Simulation summary

Na<sub>2</sub>VO(P<sub>2</sub>O<sub>7</sub>) (space group P2<sub>1</sub>/c, #14) was studied in r2SCAN+U, where its V 3d PDOS per atom integrated over occupied states equals 3.0, its occupied V 3d band centre relative to the VBM equals -3.16 eV, its P 3p PDOS per atom integrated over occupied states equals 1.1, its occupied P 3p band centre relative to the VBM equals -6.43 eV, its O 2p PDOS per atom integrated over occupied states equals 5.0 and its occupied O 2p band centre relative to the VBM equals -3.94 eV.